Computed values

AgGaTe2 (I-42d), Mo substituting for Ag, 1 in 8 by DFT-LDA (remark: doubtful: it includes the strain energy of another functional's geometry) -> substitution energy E_sub 2.84 eV
CaMgLaAg (P4mm, #99), point defect Li_{Mg}, 1 of 8 replaced by r²SCAN+SOC (remark: doubtful: it includes the strain energy of another functional's geometry) -> substitution energy E_sub 0.22 eV
Bi3AsS6 (Cmc2_1, #36), point defect Sb_{S} (next to 1 As and 3 Bi), 1 of 24 replaced by HSE06 hybrid DFT -> substitution energy E_sub 1.55 eV
Si3Ge2Sn (Cm), Ga substituting for Sn (next to 4 Ge), 1 in 6 by r2SCAN meta-GGA (remark: doubtful) -> substitution energy E_sub -0.35 eV
Hf4AlP (I422), Ti substituting for Hf, 1 in 16 by optPBE-vdW (remark: doubtful: it includes the strain energy of another functional's geometry) -> substitution energy E_sub 0.22 eV
ZrSe2 (P6_3/mmc, #194), point defect I_{Se} (site 2 of 2), 1 of 24 replaced by MACE-MPA-0+D3(BJ) (machine-learned potential) -> substitution energy E_sub -0.48 eV
PtNiAl3 (P3m1, #156), point defect Fe_{Pt}, 1 of 6 replaced by r2SCAN meta-GGA -> substitution energy E_sub 2.79 eV
Ca2Rh4Sn3Sb (C222, #21), point defect Bi_{Sn} (4-fold site), 1 of 9 replaced by DFT (PBEsol) -> substitution energy E_sub 0.87 eV
Ca3Cu4 (R-3, #148), point defect Fe_{Cu} (site 1 of 3), 1 of 16 replaced by rMS-RPBEl (remark: doubtful: it includes the strain energy of another functional's geometry) -> substitution energy E_sub 1.33 eV
A15 V3Ge (Pm-3n, #223), point defect Re_{Ge}, 1 of 8 replaced by TM (remark: doubtful: it includes the strain energy of another functional's geometry) -> substitution energy E_sub 0.72 eV
Mg5PdZn2 (Fmmm), Ni substituting for Pd, 1 in 4 by SOGGA -> substitution energy E_sub 1.45 eV
PbSi5Ge6 (P3m1, #156), point defect Bi_{Ge} (site 2 of 6), 1 of 18 replaced by DFT (PBEsol) -> substitution energy E_sub 0.99 eV
SrCaZnAs2 (Cmc2_1, #36), point defect Sb_{As} (6-fold site), 1 of 12 replaced by vdW-DF3-opt2 (remark: doubtful: it includes the strain energy of another functional's geometry) -> substitution energy E_sub 0.47 eV
Ru3Co4Ge2Si2 (P3m1, #156), point defect Pt_{Ru} (7-fold site), 1 of 9 replaced by vdW-DF2 (remark: doubtful: it includes the strain energy of another functional's geometry) -> substitution energy E_sub -0.28 eV
tetragonal SrHfO3 (I4/mcm, #140), point defect Br_{O} (6-fold site), 1 of 18 replaced by r²SCAN+rVV10 -> substitution energy E_sub 7.25 eV
NaLa2RuO6 (P2_1/c, #14), point defect Mg_{Na}, 1 of 4 replaced by PET-OMat-S (machine-learned potential) (remark: not the ground state) -> substitution energy E_sub -2.02 eV